Compound; Space group; Case; Functional; Remark; Result
HfTaS2Se2; #156; phosphorus substituting for sulfur (next to 3 Hf), on 1 of 8 sublattice sites; rVV10; -; density of states within about 0.4 eV of the Fermi level 0.389 states/eV per atom
ordered HfSe0.5Te1.5; #6; free-standing 2D crystal, layer count 3; HSE06+D3(BJ); doubtful; calculated band gap 0.22 eV